Computed values

YScIn$_{2}$N$_{4}$ (R3m) by r²SCAN → cell volume per atom 12.9 Å³/atom
Sc$_{5}$Ni (C2/m), at p = 8 GPa by LDA → D(E) averaged from about 0.2 eV below to about 0.2 eV above E$_{F}$ 1.220 states/eV per atom